DFT results

Compound & Space group & System & Theory & Remark & Result \\
\hline
La2Zn4SnGe3 & C222 & In substituting for Ge (4-fold site), 1 in 9 & HSE06 & doubtful: it includes the strain energy of another functional's geometry & ΔE$_{sub}$ -0.16 eV \\
Ni$_{2}$FeGeO$_{6}$ & R3 & - & MS-B86bl & - & D(E) averaged from about 0.4 eV below to about 0.4 eV above E$_{F}$ 0.263 states/eV per atom; spin polarization P close to the Fermi level 80.30 %; highest spin moment of any atom 4.081 μ_B \\
Ta2VRu5 & Pbam & - & BEEF-vdW & - & D(E) averaged from about 0.4 eV below to about 0.4 eV above E$_{F}$ 0.571 states/eV per atom \\
SrMg6Au4 & P-6m2 & neutral O interstitial, 33-atom cell, from the pure elements & PBEsol & - & defect formation energy -3.20 eV \\